Computed values

Y3SeBr7 [P3m1]
functional: r²SCAN+rVV10
mean Bader basin volume V_Bader of Y: 14.9 Å3
mean Bader basin volume V_Bader of Se: 39.0 Å3
mean Bader basin volume V_Bader of Br: 39.5 Å3

AlNi14Ti [P4/mmm]
functional: r2SCAN meta-GGA
mean Bader basin volume V_Bader of Ti: 8.7 Å3
mean Bader basin volume V_Bader of Ni: 11.5 Å3
mean Bader basin volume V_Bader of Al: 4.9 Å3

RhNiS4 [P21/c]
functional: r2SCAN meta-GGA
mean Bader basin volume V_Bader of Ni: 10.6 Å3
mean Bader basin volume V_Bader of Rh: 14.3 Å3
mean Bader basin volume V_Bader of S: 17.0 Å3

Sr2Rh5B4 [Fmmm]
functional: r2SCAN meta-GGA
mean Bader basin volume V_Bader of Sr: 16.6 Å3
mean Bader basin volume V_Bader of Rh: 17.3 Å3
mean Bader basin volume V_Bader of B: 9.3 Å3

PuPaLi2Cl8 [P-1]
functional: r²SCAN+U
mean Bader basin volume V_Bader of Li: 3.7 Å3
mean Bader basin volume V_Bader of Pa: 20.8 Å3
mean Bader basin volume V_Bader of Pu: 23.1 Å3
mean Bader basin volume V_Bader of Cl: 36.1 Å3

VHTe2 [R3m]
functional: r²SCAN+rVV10
mean Bader basin volume V_Bader of V: 9.8 Å3
mean Bader basin volume V_Bader of H: 4.9 Å3
mean Bader basin volume V_Bader of Te: 30.2 Å3

ReRb2F6 [P-3m1]
functional: r2SCAN meta-GGA
mean Bader basin volume V_Bader of Rb: 24.1 Å3
mean Bader basin volume V_Bader of Re: 11.6 Å3
mean Bader basin volume V_Bader of F: 14.8 Å3

PtFe2W [P4/mmm]
functional: r2SCAN meta-GGA
mean Bader basin volume V_Bader of W: 14.5 Å3
mean Bader basin volume V_Bader of Fe: 10.5 Å3
mean Bader basin volume V_Bader of Pt: 18.2 Å3

InRb4Ge3Br12 [Im-3m]
functional: r²SCAN+rVV10
mean Bader basin volume V_Bader of Rb: 31.8 Å3
mean Bader basin volume V_Bader of In: 18.4 Å3
mean Bader basin volume V_Bader of Ge: 16.6 Å3
mean Bader basin volume V_Bader of Br: 38.8 Å3

Sn3AgSr [Cmcm]
functional: r2SCAN meta-GGA
mean Bader basin volume V_Bader of Sr: 22.4 Å3
mean Bader basin volume V_Bader of Ag: 26.2 Å3
mean Bader basin volume V_Bader of Sn: 31.0 Å3

AlCuBa2F9 [P21]
functional: r²SCAN+U
mean Bader basin volume V_Bader of Ba: 23.1 Å3
mean Bader basin volume V_Bader of Cu: 9.0 Å3
mean Bader basin volume V_Bader of Al: 3.0 Å3
mean Bader basin volume V_Bader of F: 13.7 Å3

IrPb2F8 [C2/m]
functional: r2SCAN meta-GGA
mean Bader basin volume V_Bader of Pb: 21.1 Å3
mean Bader basin volume V_Bader of Ir: 12.3 Å3
mean Bader basin volume V_Bader of F: 15.3 Å3

C14H20O8 [C2]
functional: r²SCAN+rVV10
mean Bader basin volume V_Bader of C: 7.0 Å3
mean Bader basin volume V_Bader of H: 6.5 Å3
mean Bader basin volume V_Bader of O: 14.9 Å3

PuZn2TlCl8 [R-3]
functional: r²SCAN+U
mean Bader basin volume V_Bader of Tl: 35.1 Å3
mean Bader basin volume V_Bader of Zn: 12.5 Å3
mean Bader basin volume V_Bader of Pu: 20.6 Å3
mean Bader basin volume V_Bader of Cl: 31.3 Å3

Ag2Cu15Ca2 [R-3m]
functional: r2SCAN meta-GGA
mean Bader basin volume V_Bader of Ca: 13.0 Å3
mean Bader basin volume V_Bader of Cu: 13.9 Å3
mean Bader basin volume V_Bader of Ag: 16.7 Å3

Ti5Ga2Si2 [Cmce]
functional: r2SCAN meta-GGA
mean Bader basin volume V_Bader of Ti: 11.3 Å3
mean Bader basin volume V_Bader of Ga: 23.0 Å3
mean Bader basin volume V_Bader of Si: 20.5 Å3

Pd4TiZr2As4 [Pm]
functional: r2SCAN meta-GGA
mean Bader basin volume V_Bader of Zr: 13.9 Å3
mean Bader basin volume V_Bader of Ti: 11.1 Å3
mean Bader basin volume V_Bader of Pd: 18.3 Å3
mean Bader basin volume V_Bader of As: 21.0 Å3

Zn2Ag15Y2 [R-3m]
functional: r2SCAN meta-GGA
mean Bader basin volume V_Bader of Y: 18.2 Å3
mean Bader basin volume V_Bader of Ag: 19.4 Å3
mean Bader basin volume V_Bader of Zn: 17.4 Å3

C22H24Cl4Cu2N6S2 [P-1]
functional: r²SCAN+rVV10
mean Bader basin volume V_Bader of N: 15.6 Å3
mean Bader basin volume V_Bader of H: 6.1 Å3
mean Bader basin volume V_Bader of Cu: 11.2 Å3
mean Bader basin volume V_Bader of C: 9.9 Å3
mean Bader basin volume V_Bader of S: 21.7 Å3
mean Bader basin volume V_Bader of Cl: 31.7 Å3

VNb4B6 [Cmmm]
functional: r2SCAN meta-GGA
mean Bader basin volume V_Bader of Nb: 12.8 Å3
mean Bader basin volume V_Bader of V: 8.8 Å3
mean Bader basin volume V_Bader of B: 9.2 Å3

LaCuSnSe3 [Cmcm]
functional: r²SCAN+rVV10
mean Bader basin volume V_Bader of La: 21.4 Å3
mean Bader basin volume V_Bader of Cu: 14.7 Å3
mean Bader basin volume V_Bader of Sn: 24.1 Å3
mean Bader basin volume V_Bader of Se: 30.6 Å3

Fr2RaI4 [C2/m]
functional: r²SCAN+rVV10
mean Bader basin volume V_Bader of Fr: 46.5 Å3
mean Bader basin volume V_Bader of Ra: 34.2 Å3
mean Bader basin volume V_Bader of I: 59.6 Å3

Ti4GeP6O24 [R3]
functional: r²SCAN+U
mean Bader basin volume V_Bader of Ti: 6.8 Å3
mean Bader basin volume V_Bader of Ge: 18.9 Å3
mean Bader basin volume V_Bader of P: 2.7 Å3
mean Bader basin volume V_Bader of O: 15.7 Å3

Sr3Al2MoO9 [P-3m1]
functional: r2SCAN meta-GGA
mean Bader basin volume V_Bader of Sr: 14.9 Å3
mean Bader basin volume V_Bader of Al: 3.2 Å3
mean Bader basin volume V_Bader of Mo: 8.2 Å3
mean Bader basin volume V_Bader of O: 12.3 Å3